Ca4OCl6 in P63mc, at 300 K / r²SCAN / median free path (heat carriers): 10 nm / median speed (heat carriers): 2.4 km/s / median lifetime (heat carriers): 2.9 ps
cobalt phosphoselenide in P21/c, holes / HSE06 with spin–orbit coupling / highest power factor over relaxation time (300 K): 5.4 ×10¹⁰ W/(m K² s) / highest power factor over relaxation time (600 K): 15 ×10¹⁰ W/(m K² s) / highest power factor over relaxation time (900 K): 27 ×10¹⁰ W/(m K² s)
Mg3Ni5O8 in R-3m, 300 K / r2SCAN+U / lattice thermal conductivity: 22 W/(m K) / isotopically pure lattice thermal conductivity: 22 W/(m K) / lattice thermal conductivity in 100 nm grains: 11 W/(m K) / lattice thermal diffusivity: 6.2 mm²/s / isochoric heat capacity: 3.51 MJ/(m³ K) / heat capacity weighted anharmonic linewidth percent of frequency: 1.2
BaSrOTe in P4/nmm, holes / r2SCAN with spin–orbit coupling / Seebeck coefficient at 600 K (doping 1e+18 per cm³): 712 μV/K / Seebeck coefficient at 600 K (doping 1e+19 per cm³): 514 μV/K / Seebeck coefficient at 600 K (doping 1e+20 per cm³): 319 μV/K / Seebeck coefficient at 600 K (doping 1e+21 per cm³): 140 μV/K